| compound | system | method | remark | result |
|---|---|---|---|---|
| reaction Mo(CH2CHCH2)Cp(CO)2* + O* → Mo(CH2CCH2)Cp(CO)2* + OH* on Mo(111) | - | harmonic transition-state theory on r2SCAN+rVV10//rev-vdW-DF2 | the same calculation in rev-vdW-DF2 missed its lab check on barriers | log10 of the forward rate constant in s⁻¹ at 200 °C, per site at unit coverages -0.5; log10 of the forward rate constant in s⁻¹ at 300 °C, per site at unit coverages 2.1; log10 of the forward rate constant in s⁻¹ at 400 °C, per site at unit coverages 3.9; log10 k$_b$ (s⁻¹ per site, unit coverages) at 300 °C 2.7 |
| *CH$_3$CH$_2$OH → *CH$_3$CHOH + *H on Rh(111) predosed with fluorine to 9.9 atoms nm⁻² | slab area 1.01 × 10⁻¹⁴ cm² per cell | harmonic transition-state theory on r2SCAN+rVV10//rev-vdW-DF2 | the same calculation in rev-vdW-DF2 missed its lab check on clean surfaces' barriers; the slab's lower magnetic state isn't used | log10 k$_{fwd}$ (s⁻¹) at 200 °C 4.8; log10 k$_{fwd}$ (s⁻¹) at 300 °C 6.1; log10 k$_{fwd}$ (s⁻¹) at 400 °C 7.1 |